Simulation summary

Task: estimate the GW (G0W0@PBEsol) result for Cs2AlGaS4 in C2, no. 5 (-1.2% equibiaxial strain in (001)).
Answer: theoretical E_gap 5.00 eV

Task: estimate the DFT (PBE) result for HgCdTe2 in P-4m2, no. 115.
Answer: unit-cell edge length a 4.684 Å, unit-cell parameter c 6.618 Å, density 6.498 g/cm^3 and average nearest-neighbor distance 2.863 Å

Task: estimate the vdW-DF-cx result for In3AlGa2N6 in P31m (remark: doubtful: it includes the strain energy of another functional's geometry).
Answer: formation enthalpy -0.50 eV per atom

Q: What does PBE+D3(BJ) give for SnTe in R-3m, no. 166 (in the PtTe lattice)?
A: The average nearest-neighbor distance is 2.758 Å and the mean distance between the tin site and the 6 closest atoms is 2.775 Å.

Task: estimate the DFT (PBEsol) result for MnCoFe2 in C2/m, no. 12 (+1.12% [100]/[010] shear strain) (remark: doubtful).
Answer: density of states within about 0.2 eV of the Fermi energy 1.575 states/eV per atom, average band velocity magnitude at EF 2.476 10⁵ m/s, spin polarization near EF 1.45 %, largest atomic spin magnetic moment 1.248 Bohr magnetons, ΔE vs. the undeformed cell 0.433 meV per atom and τ 1.198 GPa

In experiments on HfTiO4 (Pbcn), the density is 7.21 g/cm³.
Task: estimate the DFT (PBEsol) result for HfTiO4 in Pmn21.
Answer: unit-cell edge length a 3.882 Å, lattice constant b 6.208 Å, unit-cell parameter c 9.223 Å, density 4.338 g/cm^3, average nearest-neighbor distance 1.883 Å and shortest bond length from Ti to its first coordination sphere 1.790 Å

Task: estimate the DFT (PBEsol) result for LuScAl2O6 in Fm-3m (remark: without LO-TO splitting).
Answer: ω_max(Γ) 921 cm⁻¹

Task: estimate the DFT (PBE) result for a 2D sheet of CuO (remark: doubtful: a missing or small moment may come from starting with too little spin, or none).
Answer: density of states within about 0.2 eV of the Fermi energy 0.450 states/eV per atom